Simulation summary

When MgCd2Se3 (space group Imm2) is calculated with TASK, the computed excess of the least direct gap over the band gap in TASK is 0.00 eV.
We ran TASK on YSGG garnet and found that its computed excess of the least direct gap over the band gap in TASK is 0.00 eV.
We ran TASK on BaSn₂P₂ (space group R3̄m) and found that its computed excess of the least direct gap over the band gap in TASK is 0.00 eV.
We ran TASK on Sr₂Ag₂ZrS₅ (space group C2/m) and found that its computed excess of the least direct gap over the band gap in TASK is 0.27 eV.
We ran TASK on Nb₂O₂(Se₂O₅)(SeO₃)₂ (space group Pc) and found that its computed excess of the least direct gap over the band gap in TASK is 0.00 eV.
When Zn₃Al₂Se₆ (space group R3) is calculated with TASK, the computed excess of the least direct gap over the band gap in TASK is 0.01 eV.
When AsHS₂ (space group Pna2₁) is calculated with TASK, the computed excess of the least direct gap over the band gap in TASK is 0.17 eV.
When Zn₃BeTe₄ (space group P4̄3m) is calculated with TASK, the computed excess of the least direct gap over the band gap in TASK is 0.06 eV.
When K₂SrCdP₂ (space group Pmc2₁) is calculated with TASK, the computed excess of the least direct gap over the band gap in TASK is 0.02 eV.
When YCuOSe (space group P4/nmm) is calculated with TASK, the computed excess of the least direct gap over the band gap in TASK is 0.00 eV.
When actinium nitride (space group P6₃mc) is calculated with TASK, the computed excess of the least direct gap over the band gap in TASK is 0.68 eV.
When ordered In₀.₅Al₀.₅N (space group Pna2₁) is calculated with TASK, the computed excess of the least direct gap over the band gap in TASK is 0.00 eV.
When LuPaO₄ (space group P4/mmm) is calculated with TASK, the computed excess of the least direct gap over the band gap in TASK is 0.24 eV.
When magnesium telluride (space group F4̄3m) is calculated with TASK, the computed excess of the least direct gap over the band gap in TASK is 0.35 eV.
We ran TASK on BaAs2 (space group Pc) and found that its computed excess of the least direct gap over the band gap in TASK is 0.00 eV.
We ran TASK on magnesium germanium nitride (space group I4̄2d) and found that its computed excess of the least direct gap over the band gap in TASK is 0.00 eV.